* rhombohedral Zn3S2Se in R3m, +4.5% biaxial strain in the (0001) plane: SevenNet-l3i5+D3(BJ) (machine-learned potential) energy relative to the unstrained cell 32.12 meV/atom, mean in-plane stress, positive in tension 5.214 GPa
* orthorhombic MnW3 in Cmmm: HISS density of states within about 0.2 eV of the Fermi level 0.351 states/eV per atom, spin polarisation near the Fermi level 41.94 %, largest spin moment on one atom 4.102 μB
* cubic Pt5Y in F-43m: r²SCAN+SOC volume 17 Å³/atom
* trigonal Al2CaSiGeO8 in P3: GGA-PBEsol static dielectric constant 7
* tetragonal Rb4SSe in P4/mmm, +1% biaxial strain in the (001) plane: GGA-PBEsol lowest optical phonon at the zone centre (negative if imaginary) 47.03 cm⁻¹, mean electronic relative permittivity 3.335, long-wavelength refractive index (mean over directions) 1.826, birefringence (extraordinary less ordinary index) -0.001
* Pb2CdSn2S5 in R-3m, -0.75% biaxial strain in the (0001) plane: WC volume 24 Å³/atom
* Sc4Rh4Te3S in P-43m: HSE12 calculated band gap 0.8 eV
* tetragonal Ta2AsPO10 in P-4m2: r²SCAN density 6.047 g/cm³, lattice constant a 6.578 Å, lattice constant c 3.984 Å, mean distance from P to its 4 nearest neighbours 1.540 Å
* tetragonal Ti2SiPTe2 in P-4m2: SCAN density of states within about 0.2 eV of the Fermi level 0.315 states/eV per atom
* Mo4GeSi7 in Pmm2: BEEF-vdW volume 14 Å³/atom
* orthorhombic SnPd2La2 in Immm: HISS+SOC density of states within about 0.2 eV of the Fermi level 0.218 states/eV per atom
* monoclinic ZnMg3Se4 in Cm: HSE06 formation energy -1.3 eV/atom
* Sr4TeSe3 in R-3m: TASK electron effective mass 0.39 m_e
* Ca2FeCo3Si2P2 in C2: r²SCAN formation energy -0.7 eV/atom
* BaFe2Se4 in I4/m: r²SCAN (remark: not the ground state) volume 25 Å³/atom
* delafossite CoPtO2, +3% biaxial strain in the (10-10) plane: optB86b-vdW (remark: doubtful: the average over energy may be far from the value at the Fermi level itself, and can even change the other way) density of states within about 0.2 eV of the Fermi level 0.309 states/eV per atom
* rhombohedral BaGeO3 in R-3, +1% biaxial strain in the (11-20) plane: r²SCAN lowest optical phonon at the zone centre (negative if imaginary) 87.84 cm⁻¹, mean electronic relative permittivity 3.841, long-wavelength refractive index (mean over directions) 1.960 [measured: unstrained BaGeO3 (hexagonal): refractive index = 1.678 (at 589 nm, least principal value)]
* cubic AlPdZrLi in F-43m: MS2 volume 16 Å³/atom
* tetragonal ZrGeSb in P4/nmm: HISS calculated band gap 0.0 eV
* BaPdZn2 in R-3m: LDA formation energy -0.4 eV/atom
* hexagonal IrNaTe2 in P6_3/mmc, +1.5% biaxial strain in the (0001) plane, other dimensions held: GGA-PBEsol calculated smallest direct gap 0.488 eV
* tetragonal AlB2N3 in P-4m2: HSE06 calculated smallest direct gap 4.710 eV
* tetragonal InAgTe2 in I-42d, -0.8% biaxial strain in the (100) plane: r²SCAN lowest optical phonon at the zone centre (negative if imaginary) 28.15 cm⁻¹
* Ta3W5 in Im-3m: HSE12 volume 16 Å³/atom
* tetragonal ZrTi4 in I4/m: HSE06 elastic constant C33 151.1 GPa, elastic constant C44 78.38 GPa, Poisson's ratio (Hill average) 0.299, longitudinal speed of sound in a polycrystal 5.913 km/s, transverse speed of sound in a polycrystal 3.168 km/s, elastic Debye temperature 398.6 K
* cooperite (PtS), +2% uniaxial strain along [100]: LDA energy relative to the unstrained cell 3.505 meV/atom, uniaxial stress, positive in tension 3.131 GPa
* Zn2STe in I-42d: r²SCAN static dielectric constant 10
* Pd2NiGe4 in R-3m: HSE12s+SOC volume 16 Å³/atom
* tetragonal ZnMgSrSi2 in I-4m2: SevenNet-l3i5 (machine-learned potential) bulk modulus 51 GPa
* orthorhombic Zn4CdMgSe2Te4 in C222, +3.6% shear strain between [100] and [010]: HSE06 calculated smallest direct gap 2.009 eV
* 3R-TaS2 in R3m, -1% uniaxial strain along [0001]: optB88-vdW density of states within about 0.2 eV of the Fermi level 0.802 states/eV per atom, mean Fermi velocity 2.533 10⁵ m/s, energy relative to the unstrained cell 0.369 meV/atom, uniaxial stress, positive in tension -0.613 GPa
* orthorhombic SnBa2F6 in Immm: optB88-vdW calculated smallest direct gap 4.498 eV